crystal	symmetry	theory	result
AuNiO2	R-3m	r2SCAN+rVV10	density of states within about 0.4 eV of the Fermi level 0.448 states/eV per atom; spin polarisation near the Fermi level 68.89 %; largest spin moment on one atom 1.141 μB
Sn3Si2Ge2C3	Cm	DFT-LDA	density of states within about 0.4 eV of the Fermi level 0.172 states/eV per atom
Cd3HgSn4Se4	P3m1	DFT-LDA	density of states within about 0.4 eV of the Fermi level 0.325 states/eV per atom
Ba3Sn2S7	I4/mmm	GGA-PBEsol	density of states within about 0.4 eV of the Fermi level 0.304 states/eV per atom; shear modulus (Hill average) 21.49 GPa; Young's modulus (Hill average) 56.86 GPa; elastic constant C11 76.73 GPa; elastic constant C12 47.59 GPa; elastic constant C13 32.22 GPa